Calculated properties

Within HSE, In₃Ga₃As₂Sb₄ [Cm, No. 8] is found to have a heat of formation of -0.3 eV per atom.
Within GGA-PBEsol, Ti substituting for Mn in MnPO4 [Pnma] (25% Ti) (remark: not the ground state) is found to have a density of states within about 0.4 eV of the Fermi energy of 0.125 states/eV per atom, an electron spin polarization in an energy window around E_F of 95.70 %, a net spin magnetisation per cell of 13 μ_B and a maximum spin magnetic moment on a single atom of 3.837 μ_B.
cubic Cs₂AgBiBr₆ was studied in PET-MAD-S 1.6 (machine-learned potential), where its heat of formation equals -1.4 eV per atom.
Within GGA-PBEsol, substitutional Sb on the S site (site 4 of 4) in MgCd₅S₆ [R3, No. 146] (4.17% Sb-doped) is found to have a calculated maximum gap around the Fermi energy of 0.778 eV and a calculated energy of the lowest unoccupied state relative to the highest occupied state of 0.000 eV.
The (112̄0) surface plane of Cu₂AsCl [P3m1, No. 156] (8.3 Å slab) was studied in GGA-PBEsol (remark: doubtful), where its density of states within about 0.2 eV of the Fermi energy equals 0.465 states/eV per atom.
The (100) surface of GeSiCSn [Pmm2] (16.2 Å film) was studied in PET-MAD-S 1.6 (machine-learned potential), where its surface energy per unit area equals 0.9 J/m2.
BiSbO₄ [I4₁/a, No. 88] was studied in GGA-PBEsol, where its relative permittivity ε_r (electronic contribution, averaged over directions) equals 6.076, its polarization-averaged long-wavelength refractive index equals 2.465 and its birefringence n_∥ − n_⊥ relative to the optic axis equals -0.030.
Neutral Ru on the Sn site in TiRuIrSn [I4̄m2, No. 119] (32-atom supercell, elemental reference states) was studied in PET-OMat-S (machine-learned potential), where its formation energy E_f equals 1.1 eV.